## gas-phase protolysis Ta((CH3)3CN)(N(CH3)2)3 + HCOOH → Ta((CH3)3CN)(N(CH3)2)2(HCOO) + HN(CH3)2
ωB97X-D3(BJ) results
ΔS of reaction at 1 bar and 298 K: -2.8 J/(mol K)
reaction zero-point energy change ΔE_ZPE: 5.1 kJ mol⁻¹

## exchange reaction NbHCl4(g) + SiH4(g) → NbH2Cl3(g) + SiH3Cl(g)
ωB97X-D3(BJ) results
ΔS of reaction at 1 bar and 298 K: 30.0 J/(mol K)
reaction zero-point energy change ΔE_ZPE: -0.5 kJ mol⁻¹

## gas-phase ligand exchange Sn(CH3)4 + Si(CH3)3(N(CH3)2) → Sn(N(CH3)2)(CH3)3 + Si(CH3)4
ωB97X-D3(BJ) results
ΔS of reaction at 1 bar and 298 K: -5.9 J/(mol K)
reaction zero-point energy change ΔE_ZPE: -0.9 kJ mol⁻¹

## gas-phase reaction Ir(iPr-amd)(CO)2 + NH3 → Ir(NH2)(CO)2 + HiPr-amd, iPr-amd: N,N'-diisopropylacetamidinato
PBE0-D3(BJ) results
remark: not checked against measurements
reaction entropy ΔSr (298 K, 1 bar): 41 J/(mol K)

## gas-phase abstraction Rh(EtCp)(chd) + F → Rh(cyclo[C(CHCH3)CHCHCHCH])(chd) + HF, chd: 1,3-cyclohexadiene
ωB97X-D3(BJ) results
ΔS of reaction at 1 bar and 298 K: 35.0 J/(mol K)
reaction zero-point energy change ΔE_ZPE: -13.9 kJ mol⁻¹

## exchange reaction Si(CH2CH3)(CH3)3(g) + Zn(C2H5)2(g) → Si(CH2CH3)2(CH3)2(g) + Zn(C2H5)(CH3)(g)
ωB97X-D3(BJ) results
ΔS of reaction at 1 bar and 298 K: -1.3 J/(mol K)
reaction zero-point energy change ΔE_ZPE: -0.4 kJ mol⁻¹

## gas-phase conversion of Si(CH3)3(OH) to Si(CH3)2(OH)2 via protonolysis by H2O with release of CH4
ωB97X-D3(BJ) results
ΔS of reaction at 1 bar and 298 K: -14.6 J/(mol K)
reaction zero-point energy change ΔE_ZPE: 3.4 kJ mol⁻¹

## gas-phase abstraction TaH3Cp2 + Br → TaH2Cp2 + HBr
ωB97X-D3(BJ) results
ΔS of reaction at 1 bar and 298 K: 31.3 J/(mol K)
reaction zero-point energy change ΔE_ZPE: -9.8 kJ mol⁻¹

## gas-phase abstraction Al(CH3CH(CH3)O)(CH3)2 + Br → Al(CH3CH(CH2)O)(CH3)2 + HBr
ωB97X-D3(BJ) results
ΔS of reaction at 1 bar and 298 K: 23.9 J/(mol K)
reaction zero-point energy change ΔE_ZPE: -22.9 kJ mol⁻¹

## the gas-phase protolysis In(NH2)F2 + NH3 → In(NH2)2F + HF
ωB97X-D3(BJ) results
ΔS of reaction at 1 bar and 298 K: -6.4 J/(mol K)
reaction zero-point energy change ΔE_ZPE: -4.6 kJ mol⁻¹

## gas-phase conversion of Mo(OH)3F3 to Mo(OH)4F2 via protonolysis by H2O with release of HF
ωB97X-D3(BJ) results
ΔS of reaction at 1 bar and 298 K: 0.3 J/(mol K)
reaction zero-point energy change ΔE_ZPE: -1.1 kJ mol⁻¹

## gas-phase protolysis MnCp2 + HCl → MnCpCl + CpH
ωB97X-D3(BJ) results
remark: a ground state's spin is unsure
ΔS of reaction at 1 bar and 298 K: 17.0 J/(mol K)
reaction zero-point energy change ΔE_ZPE: 12.4 kJ mol⁻¹

## gas-phase conversion of TiI4 to Ti(CH3S)I3 via protonolysis by CH3SH with release of HI
ωB97X-D3(BJ) results
ΔS of reaction at 1 bar and 298 K: 4.6 J/(mol K)
reaction zero-point energy change ΔE_ZPE: -6.5 kJ mol⁻¹

## gas-phase abstraction Ru(CH3)Cp(CO)2 + O → Ru(CH2)Cp(CO)2 + OH
ωB97X-D3(BJ) results
ΔS of reaction at 1 bar and 298 K: 38.8 J/(mol K)
reaction zero-point energy change ΔE_ZPE: -15.3 kJ mol⁻¹

## gas-phase reaction HfCp2Cl2 + Si(NH2)4 → Hf(NH2)Cp2Cl + SiCl(NH2)3, second reactant: a molecular model of an amino group; surface modeled: silicon nitride
ωB97X-D3(BJ) results
ΔS of reaction at 1 bar and 298 K: 25.3 J/(mol K)
reaction zero-point energy change ΔE_ZPE: -3.4 kJ mol⁻¹

## gas-phase abstraction Rh(EtCp)(CO)2 + H → Rh(cyclo[C(CHCH3)CHCHCHCH])(CO)2 + H2
ωB97X-D3(BJ) results
ΔS of reaction at 1 bar and 298 K: 26.1 J/(mol K)
reaction zero-point energy change ΔE_ZPE: -11.5 kJ mol⁻¹

## exchange reaction RhF6(g) + BCl3(g) → RhClF5(g) + BCl2F(g)
ωB97X-D3(BJ) results
ΔS of reaction at 1 bar and 298 K: 37.3 J/(mol K)
reaction zero-point energy change ΔE_ZPE: -1.9 kJ mol⁻¹

## the gas-phase reaction CoCp2 + SiCl(OSiH3)3 → CoCpCl + Si(OSiH3)3(cyclo[CHCHCHCHCH]), second reactant: a molecular model of a chloride; surface modeled: silica
ωB97X-D3(BJ) results
ΔS of reaction at 1 bar and 298 K: 11.8 J/(mol K)
reaction zero-point energy change ΔE_ZPE: 0.6 kJ mol⁻¹

## gas-phase oxidative addition Rh(EtCp) + HBr → RhH(EtCp)Br
ωB97X-D3(BJ) results
ΔS of reaction at 1 bar and 298 K: -162.7 J/(mol K)
reaction zero-point energy change ΔE_ZPE: 11.7 kJ mol⁻¹

## protolysis reaction RuF5(g) + (CH3)2NNH2(g) → Ru(CH3N(CH3)NH)F4(g) + HF(g)
ωB97X-D3(BJ) results
remark: spin-contaminated; a ground state's spin is unsure
ΔS of reaction at 1 bar and 298 K: -21.6 J/(mol K)
reaction zero-point energy change ΔE_ZPE: -8.0 kJ mol⁻¹

## the gas-phase ligand exchange TaF5 + Ga(CH3)3 → Ta(CH3)F4 + Ga(CH3)2F
ωB97X-D3(BJ) results
ΔS of reaction at 1 bar and 298 K: 20.7 J/(mol K)
reaction zero-point energy change ΔE_ZPE: -0.1 kJ mol⁻¹

## gas-phase reaction RuCp(dmpd) + NH3 → Ru(dmpd)(NH2) + CpH, dmpd: 2,4-dimethylpentadienyl
PBE0-D3(BJ) results
remark: not checked against measurements
reaction entropy ΔSr (298 K, 1 bar): 44 J/(mol K)

## gas-phase abstraction NbH3Cp2 + Cl → NbH2Cp2 + HCl
ωB97X-D3(BJ) results
ΔS of reaction at 1 bar and 298 K: 30.8 J/(mol K)
reaction zero-point energy change ΔE_ZPE: -8.1 kJ mol⁻¹

## exchange reaction InF3(g) + TiCl4(g) → InClF2(g) + TiCl3F(g)
ωB97X-D3(BJ) results
ΔS of reaction at 1 bar and 298 K: 19.3 J/(mol K)
reaction zero-point energy change ΔE_ZPE: 0.9 kJ mol⁻¹

## exchange reaction TaH(CH3)2Cl2(g) + BH3(g) → TaH2(CH3)Cl2(g) + BH2CH3(g)
ωB97X-D3(BJ) results
ΔS of reaction at 1 bar and 298 K: 21.6 J/(mol K)
reaction zero-point energy change ΔE_ZPE: 4.1 kJ mol⁻¹

## exchange reaction MoH2(O)Cl2(g) + SiH4(g) → MoH3(O)Cl(g) + SiH3Cl(g)
ωB97X-D3(BJ) results
ΔS of reaction at 1 bar and 298 K: 15.5 J/(mol K)
reaction zero-point energy change ΔE_ZPE: 2.0 kJ mol⁻¹

## protolysis Si(CH3)3(N(CH3)2) + CH3SH → Si(CH3)3(SCH3) + HN(CH3)2 (gas phase)
ωB97X-D3(BJ) results
ΔS of reaction at 1 bar and 298 K: 4.6 J/(mol K)
reaction zero-point energy change ΔE_ZPE: 8.7 kJ mol⁻¹

## gas-phase conversion of ScHCl2 to ScH2Cl via protonolysis by H2 with release of HCl
ωB97X-D3(BJ) results
ΔS of reaction at 1 bar and 298 K: 21.6 J/(mol K)
reaction zero-point energy change ΔE_ZPE: 0.5 kJ mol⁻¹

## gas-phase reaction MoH2Cp2 + Si(OCH3)(OSiH3)3 → MoH(OSi(OSiH3)3)Cp2 + CH4, second reactant: a molecular model of a methoxy group; surface modeled: silica
ωB97X-D3(BJ) results
ΔS of reaction at 1 bar and 298 K: -77.8 J/(mol K)
reaction zero-point energy change ΔE_ZPE: 2.1 kJ mol⁻¹

## gas-phase protolysis SiH(N(CH3)2)3 + N2H4 → SiH(N(CH3)2)2(NHNH2) + HN(CH3)2
ωB97X-D3(BJ) results
ΔS of reaction at 1 bar and 298 K: 16.0 J/(mol K)
reaction zero-point energy change ΔE_ZPE: 1.4 kJ mol⁻¹

## homogeneous gas reaction WOCl4 + H2S → W(OH)(SH)Cl4 (addition route)
ωB97X-D3(BJ) results
ΔS of reaction at 1 bar and 298 K: -143.6 J/(mol K)
reaction zero-point energy change ΔE_ZPE: 14.3 kJ mol⁻¹

## homogeneous gas-phase silylation step Nb(CH3)3Cl2 + Si2H6 → Nb(SiH3)(CH3)2Cl2 + SiH3CH3
ωB97X-D3(BJ) results
ΔS of reaction at 1 bar and 298 K: -9.2 J/(mol K)
reaction zero-point energy change ΔE_ZPE: 8.1 kJ mol⁻¹